{"formula": "a-InGaZnO₄ model prepared by cooling at 270 K/ps", "case": "O atom (bonded to 2 In, 1 Ga and 1 Zn; 2.57 Å from the defect) at an O vacancy (charge +2; the missing O was bonded to 2 In and 1 Zn; nearest metals Zn at 2.0 Å, In at 2.0 Å, In at 2.6 Å, Ga at 3.1 Å and Ga at 3.2 Å)", "xc": "LAK on r²SCAN geometries", "remark": "such values missed their lab check; a learned potential made the glass", "NQCC C_Q for ¹⁷O [MHz]": 3.40}